Si–O scission in SiH3-OH(aq) by HF + H3O⁺, associative reaction path, 1 M etchant as a preformed complex, 3 added explicit waters / PBE0-D3(BJ)/SMD//B3LYP-D4 (remark: this method missed its lab check) / Gibbs energy barrier at 25 °C (largest rise from the reactants or any minimum reached first) 45.6 kJ/mol / log10 of the Eyring rate per bond in s⁻¹ (25 °C, 1 mol/L of preassociated etchant) 4.8
W (Pm-3n, #223), O in an interstitial position, energetically preferred site, O with 5 neighboring W / r²SCAN (remark: rough, from a coarse k-mesh) / relaxation volume 6.8 Å³
defect-free O site near the all-amorphous interface of Al2O3 on InGaZnO4, 6.6 Å into the amorphous InGaZnO4 from interface 2, total charge +1, reaction: O-H → H on another O, sought towards the channel's middle / HISS + transition-state theory with a kT/h prefactor (remark: one path at one site in one model; may include a change elsewhere in the stack; not checked against measurements) / log10 of the zero-point-corrected forward rate per second (at 125 °C) -5.4 / log10 of the zero-point-corrected forward rate per second (at 400 °C) 2.3
SiMe3(OMe) adsorbed on bare Si(100), with buckled dimers (p(2×2)), intact molecule, surface coverage 0.85 nm^-2 / r2SCAN+rVV10 (remark: at best metastable, as a reacted form is lower in r2SCAN+rVV10) / net Bader charge on the adsorbate -0.10 e / vacuum level shift on adsorption -1.29 eV
cubic diamond (C), Al substitutional, charge +1, spin 1, about C3v symmetry, nucleus: C with 4 C at 1.49 to 1.56 Å, 1.49 Å from the atom with the most spin, mean of 3 alike / r2SCAN on HSE06 geometries (remark: probably depends on the cell's size) / net spin on the atom (in its Voronoi cell) 0.011 electrons
amorphous SiO2 of low density, one CO2 molecule, at one cell's bottleneck, in a ring of 12 Si and 12 O atoms, centred 2.91 Å from the nearest atom of the undisturbed glass, closest contact O to O 2.93 Å / PBE0-D3(BJ) on r2SCAN+rVV10 geometries (remark: not checked against measurements; the glass is a bond-switching model; one of the path's saddles is unconfirmed, so the barrier may be too low; the top is approximate, as no saddle converged) / barrier to permeation (highest point of the easiest path through the glass, relative to the free gas) -0.29 eV / barrier to diffusion (highest point of the easiest path through the glass, relative to the lowest site) 0.10 eV
OSiO* → SiO* + O* on Ru(0001) / RPBE//rev-vdW-DF2 / activation barrier from the adsorbed reactant 0.60 eV
2L WS2 (R-type, AbA BcB → AbA CaC sliding), vertical pressure Pz = 8 GPa, site labels in bottom-up order, uppercase anions / rev-vdW-DF2 (remark: not checked against measurements) / lattice constant (fixed at the lone layer's) 3.170 Å / change in the electrostatic potential step (vacuum above minus below) 297.6 mV / switchable 2D polarization (half the magnitude of the change in the vertical dipole per area) 1.317 pC/m / 2D elastic constant C11 of one layer 150.3 N/m / 2D elastic constant C12 of one layer 31.2 N/m
Cu(111) slab with a single Hf-for-Cu substitution at 2.1 Å depth / rev-vdW-DF2 / height of Hf above the clean surface's top atoms -1.86 Å / displacement of Hf from the lattice site 0.20 Å / distance from Hf to the nearest Cu 2.60 Å / Bader charge of Hf 1.38 e / largest displacement of a host atom 0.27 Å
the gas-phase dissociative electron attachment e⁻ + BHCl → BH + Cl⁻ / PBE0-D3(BJ)//ωB97X-D3(BJ) (remark: not checked against measurements) / thermochemical threshold energy at 0 K 1.26 eV
4H-SiC(0001) surface with one OH bonded to each topmost Si atom, Cl atom (bonded to Al; accepting an H bond from O; one of 3 alike) of intact adsorbed AlCl3, 1.02 nm⁻² coverage / PBEsol ΔSCF on r2SCAN+rVV10 geometries (remark: its lab check passed, but had no case like this; an idealized termination) / core-level Cl 2p3/2 binding energy (from the vacuum level of the adsorbate-free surface, calibrated to one measured line) 202.89 eV
amorphous indium-gallium oxide (1:5 In:Ga), O atom (bonded to 3 Ga; 3.99 Å from the defect) at an O vacancy holding one H (charge -1; as H on metal; the missing O was bonded to 3 Ga; nearest metals Ga at 1.8 Å, Ga at 1.9 Å, Ga at 2.2 Å, Ga at 3.3 Å and Ga at 3.9 Å) / r²SCAN (remark: such values missed their lab check; a learned potential made the glass; metals trap two of the electrons, and in HSE06 such forms are almost never as stable as charge +1) / quadrupole coupling C_Q of ¹⁷O 5.06 MHz / field-gradient asymmetry η 0.28
clean Ir(111), reaction aniline → NHPh* + H* (by N-H scission), slab cell with a surface area of 1.02 nm² / RPBE//r2SCAN+rVV10 (remark: not checked against measurements) / reaction energy (from the separated reactants to the adsorbed products) 0.33 eV
gas-phase reaction Mo(NMe2)5 → MoH(NMe2)4 + MeN=CH2 / r2SCAN-D4//PBE0-D3(BJ) (remark: not checked against measurements) / reaction enthalpy at 298 K 136.0 kJ/mol
amorphous indium gallium zinc oxide with an atomic ratio of In:Ga:Zn = 1:1:4, O atom (bonded to 1 Ga and 2 Zn at 1.79 to 1.94 Å), defect-free, melt-quenched sample 1 / r2SCAN with semicore states (remark: such values missed their lab check; a learned potential made the glass) / quadrupole coupling C_Q of ¹⁷O 5.26 MHz
chd adsorbed on N/Ti-terminated TiN(100), chd: 1,3-cyclohexadiene / r2SCAN+rVV10//rev-vdW-DF2 (remark: the same calculation in rev-vdW-DF2 missed its lab check on binding energies) / harmonic free energy of adsorption at 10 Pa (200 °C) 0.28 eV / harmonic free energy of adsorption at 10 Pa (300 °C) 0.53 eV / harmonic free energy of adsorption at 10 Pa (400 °C) 0.78 eV
La,Ga-codoped polar orthorhombic (Pca2_1) ZrO2 with La on 3.12% and Ga on 3.12% of the cation sites and compensating vacancies on 1.56% of the O sites, unstressed, one Zr30LaGaO63 SQS, uniform polarization inversion, polar → tetragonal → reversed polar / LDA (remark: the same calculation in r2SCAN+rVV10 missed its lab check; real films switch at far lower fields) / intrinsic coercive field from the path's steepest slope (forward) 9.3 MV/cm / intrinsic coercive field from the path's steepest slope (backward) 8.6 MV/cm
hydrolytic cleavage of the silicon–oxygen bond of the SiO2 model compound Si(OSiH3)F2-OSiH3 facilitated by aqueous HF, associative attack at 1 molar etchant, with 3 more water molecules included explicitly / ωB97M-V/SMD//B3LYP-D4 (remark: this method missed its lab check) / electronic energy of the reactant complex relative to the separated reactants -31.0 kJ/mol / electronic energy of the first transition state relative to the separated reactants (Si-O forms) -22.7 kJ/mol / electronic energy of the first intermediate relative to the separated reactants (adduct) -32.7 kJ/mol / electronic energy of the second transition state relative to the separated reactants (2 H transfers) -6.0 kJ/mol / electronic energy of the second intermediate relative to the separated reactants (adduct) -34.4 kJ/mol / electronic energy of the third transition state relative to the separated reactants (H transfer) -12.3 kJ/mol
SrTiO3 in the amorphous state, reaction Ti-O + H2O → Ti-OH + H-O of one molecule with one Ti-O bond, at one 1.8 Å bond picked for a low transition state, with the attacked Ti bonded to 5 O, and the leaving O to 1 Ti and 3 Sr at angles of 94°, 105° and 156° to the bond, in the product / r2SCAN+rVV10 (remark: a learned potential made the glass; other bonds change too; the molecule splits at another bond first; the attacked bond doesn't fully break) / distance from the attacked Ti to the leaving O 2.17 Å / distance from the attacked Ti to the molecule's O 2.06 Å / distance from the molecule's O to the transferred H 2.73 Å / distance from the leaving O to the transferred H 0.99 Å
gas-phase reaction Te(SiMe3)2 + NH3 → Te(SiMe3)(NH2) + SiHMe3 / PBE0-D3(BJ) (remark: not checked against measurements; the barrier from the reactants' complex may be much higher) / activation enthalpy at 298 K (one step, from separated reactants) 295.1 kJ/mol / activation entropy at 298 K and 1 bar (one step, from separated reactants) -126 J/(mol K)
Ca-doped m-Hf0.5Zr0.5O2 (P21/c), 6.25 cat% Ca, with 3.12% compensating O vacancies, 0 GPa, Hf15Zr15Ca2O62 quasirandom supercell, single configuration / r2SCAN+rVV10 / effective coordination number of Ca 5.8 / mean bond length of Ca 2.277 Å / effective coordination number of Hf 6.6 / mean bond length of Hf 2.122 Å / effective coordination number of Zr 6.5 / mean bond length of Zr 2.134 Å
gaseous MoCl3(OMe)⁻, quartet, anion of: trichloro(methoxo)molybdenum / ωB97X-D3(BJ) / Hirshfeld charge on the Mo atom 0.48 e / least positive Hirshfeld charge on one Cl atom -0.40 e / most positive Hirshfeld charge on one Cl atom -0.36 e / Hirshfeld charge on the methoxo ligand -0.30 e / Hirshfeld spin population on the Mo atom 2.51 / lowest Hirshfeld spin population on one Cl atom 0.11
amorphous indium gallium zinc oxide with an atomic ratio of In:Ga:Zn = 2:1:1, O atom (bonded to 2 Ga and 1 Zn; 2.68 Å from the defect) at interstitial H (charge +1; as a hydroxyl; nearest metals Ga at 2.4 Å, In at 2.5 Å, Zn at 2.6 Å, In at 2.6 Å and Zn at 3.0 Å) / r²SCAN (remark: not checked against measurements; a learned potential made the glass; without the cell's charged background, about 0.2 eV higher per unit of positive charge; with the core hole its sign may differ) / initial-state O 1s binding-energy shift (relative to its element's mean in the defect-free film) 0.17 eV / initial-state O 1s binding-energy shift (relative to the same atom without the defect) -0.19 eV
amorphous InGaZnO4 of low density (5.24 g/cm³), O atom (bonded to 1 In and 2 Ga; 3.63 Å from the defect) at interstitial H (charge -1; as a hydroxyl; nearest metals Ga at 2.5 Å, In at 2.6 Å, Zn at 2.8 Å, In at 3.0 Å and In at 3.1 Å) / LAK on r2SCAN geometries (remark: such values missed their lab check; a learned potential made the glass; metals trap two of the electrons, and in HSE06 such forms are almost never as stable as charge +1) / quadrupole coupling C_Q of ¹⁷O 4.92 MHz